DFT results

dipolar dissociation (DD) channel e⁻ + GeBr$_{4}$ → Br⁻ + [GeBr$_{3}$]⁺ + e⁻ (gas phase) by ωB97M-V//ωB97X-D3(BJ) (remark: not checked against measurements) => thermochemical threshold energy at 0 K 7.87 eV
gas-phase reaction cyclo[C(CH2CH3)(SiH3)CHCHCHCH] → cyclo[C(CHCH3)CHCHCHCH] + SiH4 by transition-state theory on r2SCAN-D4//PBE0-D3(BJ) with Lindemann falloff (remark: the same calculation in ωB97M-V missed its lab check on main-group rates) => log10 of the rate constant in s⁻¹ (300 °C, in 100 Pa of N2) -10.8
cubic boron nitride, N-on-B antisite (NB), most stable configuration of each charge state by r2SCAN (remark: not checked against measurements) => transition level above valence band (+2/+1) 0.85 eV, pressure coefficient of the transition level's height above the valence band (+2/+1) 8 meV/GPa, pressure coefficient of the transition level's depth below the conduction band (+2/+1) -5 meV/GPa
single gas-phase pair of neutral Te and Os atoms, lowest state found, repulsive part of V(R), classical collision of moving Os with stationary Te, lab-frame projectile energy by scalar-relativistic r2SCAN (remark: not checked against measurements) => nuclear stopping cross section (at 249 eV) 681 eV Å², nuclear stopping cross section (at 747 eV) 1350 eV Å², nuclear stopping cross section (at 2491 eV) 2590 eV Å², nuclear stopping cross section (at 7472 eV) 4370 eV Å²